First-principles data

1. Ag$_2$PbSe$_2$ in I4/mmm: MS0 volume 22.8 Å³ per atom
2. PtMoTi$_2$ in P4/mmm: MACE-MPA-0 (machine-learned potential) volume 15.8 Å³ per atom